First-principles data

Calculations on CuSe (Pmmn, orthorhombic) (on the lattice of CuTe) with r2SCAN+D3(BJ) yield a lowest Γ-point phonon frequency excluding acoustic modes (imaginary reported as negative) of 96.84 cm^-1.